- CoAu₅In₄(0 1 0) surface (Cm), 4.4 Å film: PET-OMat-S (machine-learned potential) surface energy σ 0.66 J m-2
- PdTl₂Br₂Cl₄(1 0 0) surface (I4/mmm), 10.4 Å film: PET-MAD-S 1.6 (machine-learned potential) surface energy σ 0.12 J m-2
- TaRuPtPd (Pmmm), neutral Ta vacancy, 32-atom cell, from the pure elements: PET-OMAD-S (machine-learned potential) formation energy 3.68 eV
- sphalerite (ZnS), rhenium on the zinc site, 1 in 16: vdW-DF2 (remark: doubtful) total magnetic moment per cell 0.001 μB, maximum atom-resolved spin moment 0.002 μB
- Sc₆Zn₅Si (Cmmm): r²SCAN formation enthalpy -0.47 eV/atom
- Sc₄FeCo₃(1 0 0) surface (I4/mmm), 8.7 Å film: r2SCAN+rVV10 vacuum work function 4.17 eV
- Li₂RuBr₆ (P3̄1m), atomically thin sheet, 1 layer: HSE06+D3(BJ) (remark: doubtful: the cells may be in different spin or electronic states, so their differences needn't come from the stated change) theoretical E_gap 1.47 eV
- Hf₂CoGe₂ (P4/mbm): GGA-PBEsol N(E) within ~0.2 eV of E_F 0.498 states/eV per atom
- Ti₃CrN₄ (Pmmm), tungsten on the titanium site (site 2 of 2), 1 in 12: HSE N(E) within ~0.4 eV of E_F 0.227 states/eV per atom, spin polarisation near the Fermi level -5.62 %, maximum atom-resolved spin moment 2.478 μB
- HfZr₃N₄ (C2/m): optB88-vdW N(E) within ~0.4 eV of E_F 0.319 states/eV per atom
- NiAgAl₃ (R3m), neutral missing nickel atom, 35-atom cell: GGA-PBEsol N(E) within ~0.4 eV of E_F 0.499 states/eV per atom
- HfZr₂AlN (Cmcm): r2SCAN+D3(BJ)-ATM volume per atom 17.1 Å³ per atom
- Ag₂TlAlS₄ (I4̄), silicon on the aluminum site, 1 in 4: PET-OMat-S+D3(BJ) (machine-learned potential) energy of substitution 1.16 eV
- MnAg7AuCu2 (Cm): GGA-PBEsol mass per unit volume 11.00 g/cm3, average nearest-neighbor distance 2.722 angstrom, a 14.26 angstrom, b-axis length 3.971 angstrom, cell parameter along the c axis 6.295 angstrom, angle between the a and c axes of the conventional cell 106.1 °
- Pt₂Co₂SiGe (P4mm), aluminum on the silicon site, 1 in 4: r²SCAN energy of substitution -0.02 eV
- rock-salt SrPo(0 0 1) surface, 6.8 Å film: LDA theoretical E_gap 1.87 eV
- Ni₂SiO₄ (Fd3̄m), manganese on the nickel site, 1 in 8: r2SCAN+rVV10 total magnetic moment per cell 19 μB, maximum atom-resolved spin moment 4.316 μB
- Ag2CuAlSe4 (I-4), In substituting for Cu, 1 in 4: LDA N(E) within ~0.4 eV of E_F 0.527 states/eV per atom
- K₄InBr₂Cl₃ (C2/m): r²SCAN volume per atom 33.3 Å³ per atom
- Co₂Pt₂Ni₅(1 0 0) surface (C2/m), 10.2 Å film: HSE (remark: doubtful: it includes the strain energy of another functional's geometry) surface energy σ 1.81 J m-2
- V₇Al (R3̄m), thallium on the aluminum site, 1 in 4: GGA-PBEsol energy of substitution 1.53 eV
- TaMo₄ (I4/mmm), manganese on the molybdenum site (8-fold site), 1 in 20: LDA N(E) within ~0.4 eV of E_F 0.625 states/eV per atom, spin polarisation near the Fermi level 9.97 %, total magnetic moment per cell 0.728 μB, maximum atom-resolved spin moment 1.040 μB
- U2N2S (P-3m1): GGA-PBEsol N(E) within ~0.4 eV of E_F 1.733 states/eV per atom, spin polarisation near the Fermi level 41.22 %, maximum atom-resolved spin moment 0.872 μB; vs measured: ordered moment 1.3 μB (for U, 4.2 K)
- Fe₄Al₃(1 0 1) surface (I4/mmm), 8.7 Å film: HSE vacuum work function 3.82 eV